First-principles data

Q: What does DFT-r2SCAN give for vacancy-assisted Re migration in orthorhombic molybdenum mononitride (MoN) (space group Pnma) (Mo-site substitution plus Mo vacancy, b < c < a cell convention)?
A: The q_Bader(Re) at the transition state is 1.48 e, the μ(Re) at the transition state is 0.01 Bohr magnetons, the relaxation volume at the saddle point is -2.0 Å3, the nearest rhenium-nitrogen distance at the transition state is 2.10 Å and the nearest rhenium-molybdenum distance at the transition state is 2.60 Å.

Task: estimate the DFT-r2SCAN result for Re on Ti's site in amorphous Ti42Si8N50 (mean over sites) (remark: a learned potential made the glass).
Answer: QTAIM charge of Re 0.75 e, Re Bader volume 16.1 Å3, magnetic moment of the rhenium atom, m(Re) 0 Bohr magnetons and dNN of Re 2.03 Å